According to PBEsol, a substitutional Au impurity at the Cu site in CeCu2In [Fm-3m, no. 225] (1 in 16) has a lattice parameter along the a axis of 6.662 Å, a mean distance between the dopant and its 8 nearest neighbours of 2.939 Å and a per-atom volume change ΔV/V0 of 1.280 %.
At the r2SCAN level, a substitutional Te impurity at the Sn site in chalcopyrite cadmium tin arsenide (1 in 8) shows a lattice parameter along the a axis of 6.165 Å, a c-axis length of 12.12 Å, a mean distance between the dopant and its 4 nearest neighbours of 2.796 Å and a per-atom volume change ΔV/V0 of 1.398 %.
At the PBEsol level, a substitutional Ni impurity at the Co site in ThCr2Si2-type LaCo2P2 (10% Ni) shows a lattice parameter along the a axis of 3.743 Å, a c-axis length of 11.00 Å, a mean distance between the dopant and its 4 nearest neighbours of 2.228 Å and a per-atom volume change ΔV/V0 of 0.207 %.
At the PBEsol level, a substitutional Bi impurity at the Cr site in Fr2CrSe2 [Ibam, no. 72] (1 in 6) shows a lattice parameter along the a axis of 7.620 Å, a length of lattice vector b of 14.57 Å, a c-axis length of 6.728 Å, a mean distance between the dopant and its 4 nearest neighbours of 2.819 Å and a per-atom volume change ΔV/V0 of 2.745 %.